[transition-state theory on r2SCAN+rVV10] pristine TiN(100), reaction MoO2Cl2 → MoO2Cl2* (between the inhibitors) at a full inhibitor layer of acetylacetone (enol) (bound by Hacac → C5H7O2* + ½ H2; 3.4 per nm²), less one molecule per cell,, 1.78 nm² cell, gas at 10 Pa (remark: not checked against measurements; from a constrained structure, not a true saddle; the adsorbed precursor is ionized, so this holds only at about one per cell; the top may be a constrained point on the way into the layer; with estimated vibrations): Arrhenius activation energy of the reaction from the adsorbed state (400 °C) = 0.11 eV, log10 of the prefactor of the reaction from the adsorbed state in s⁻¹ (400 °C) = 12.2, log10 of the rate constant of the reaction from the adsorbed state in s⁻¹ (400 °C) = 11.4
[transition-state theory on optB88-vdW//r2SCAN+rVV10] Si(100)-(2×1) with two H per dimer, one on each dimer atom, reaction Si-H* + HfCp(OMe)3 → Si-OMe* + HfH(C5H5)(OMe)2 (HfCp(OMe)3 = (cyclopentadienyl)trimethoxohafnium), 1.18 nm² cell, gas at 10 Pa (remark: r2SCAN+rVV10 missed its lab check on sticking probabilities; the saddle covers only part of the step): Arrhenius activation energy of the reaction from the adsorbed state (250 °C) = 0.67 eV, log10 of the rate constant of the reaction from the adsorbed state in s⁻¹ (250 °C) = 5.0, log10 of the reverse rate constant in s⁻¹ (250 °C) = 10.1, log10 of the reaction probability per collision (250 °C) = -8.4